First-principles data

Fe2MoO6 [P42/mnm] | r²SCAN+U | magnetic moment 0.0 Bohr magnetons per atom
Cu<sub>3</sub>MgSi<sub>4</sub>O<sub>12</sub> [Pmna, #53] | r²SCAN+U (remark: the magnetic order is undecided) | magnetic moment 0.0 Bohr magnetons per atom
ZrVTe4 [Pc] | r²SCAN+rVV10 (remark: the magnetic order is undecided) | magnetic moment 0.5 Bohr magnetons per atom
Ti<sub>3</sub>Nb<sub>2</sub>Mn<sub>6</sub>Al [P-3m1, #164] | r2SCAN meta-GGA | magnetic moment 0.0 Bohr magnetons per atom
FeB<sub>3</sub>O<sub>6</sub> [P6<sub>3</sub>/mmc, #194] | r²SCAN+U | magnetic moment 0.0 Bohr magnetons per atom
LaCr3As3 [P1] | r²SCAN+rVV10 | magnetic moment 0.2 Bohr magnetons per atom
Pd3Sc2S6 [I-43m] | r²SCAN+rVV10 | magnetic moment 0.0 Bohr magnetons per atom
GaSbS3 [Pnma] | optB86b-vdW | magnetic moment 0.0 Bohr magnetons per atom
MnS2 [P42/nmc] | r²SCAN+rVV10 | magnetic moment 1.0 Bohr magnetons per atom
Mn<sub>2</sub>HfWO<sub>6</sub> [P1, #1] | r²SCAN+U | magnetic moment 0.8 Bohr magnetons per atom
AlZrMoS<sub>5</sub> [R-3m, #166] | r²SCAN+rVV10 (remark: the magnetic order is undecided) | magnetic moment 0.0 Bohr magnetons per atom
Cu<sub>2</sub>PtSi [Pmmn, #59] | r2SCAN meta-GGA | magnetic moment 0.0 Bohr magnetons per atom
MgAl<sub>2</sub>SbAsSe<sub>4</sub> [R-3m, #166] | vdW-DF3-opt2 | magnetic moment 0.0 Bohr magnetons per atom
TiAuP [P3m1, #156] | r²SCAN+rVV10 | magnetic moment 0.0 Bohr magnetons per atom
LiCuMgCrO<sub>4</sub> [P2/m, #10] | r²SCAN+U (remark: the magnetic order is undecided) | magnetic moment 0.2 Bohr magnetons per atom
V5O6 [P3112] | r2SCAN meta-GGA | magnetic moment 0.0 Bohr magnetons per atom
YAu<sub>3</sub>O<sub>6</sub> [P2/m, #10] | r2SCAN meta-GGA | magnetic moment 0.0 Bohr magnetons per atom
Ni<sub>2</sub>ZrCN<sub>4</sub> [Pmm2, #25] | r²SCAN+rVV10 | magnetic moment 0.1 Bohr magnetons per atom
Ni<sub>3</sub>NbO<sub>6</sub> [C2, #5] | r²SCAN+U | magnetic moment 0.0 Bohr magnetons per atom
Y<sub>2</sub>Fe<sub>3</sub>Ir [P6<sub>3</sub>/mmc, #194] | r2SCAN meta-GGA | magnetic moment 1.1 Bohr magnetons per atom
CoAl2Si [P21/c] | r2SCAN meta-GGA | magnetic moment 0.0 Bohr magnetons per atom
SnMoN2 [P-6m2] | r²SCAN+rVV10 | magnetic moment 0.0 Bohr magnetons per atom
Mn<sub>2</sub>Te<sub>2</sub>Se [C2/c, #15] | r²SCAN+rVV10 | magnetic moment 0.0 Bohr magnetons per atom
Mg3ScN3 [R-3m] | r2SCAN meta-GGA | magnetic moment 0.0 Bohr magnetons per atom
InTaS<sub>4</sub> [P2<sub>1</sub>, #4] | r²SCAN+rVV10 | magnetic moment 0.0 Bohr magnetons per atom
CoNi<sub>5</sub>Si<sub>3</sub> [Amm2, #38] | r2SCAN meta-GGA (remark: the magnetic order is undecided) | magnetic moment 0.1 Bohr magnetons per atom
Mg3GeO5 [P63/mmc] | r2SCAN meta-GGA | magnetic moment 0.0 Bohr magnetons per atom
NaNd<sub>2</sub>Ir<sub>3</sub>O<sub>11</sub> [Pn-3, #201] | r2SCAN meta-GGA (remark: 4f moments left out) | magnetic moment 0.0 Bohr magnetons per atom
AuZn<sub>2</sub>Bi [P4/nmm, #129] | r²SCAN+rVV10 | magnetic moment 0.0 Bohr magnetons per atom
SrZr(BO3)2 [R-3c] | r2SCAN meta-GGA | magnetic moment 0.0 Bohr magnetons per atom
Sr3Er2Ru12O36 [P-3m1] | r2SCAN meta-GGA (remark: 4f moments left out) | magnetic moment 0.0 Bohr magnetons per atom
BaFe2O3(OH)2·7H2O [P-1] | r²SCAN+U+rVV10 | magnetic moment 0.0 Bohr magnetons per atom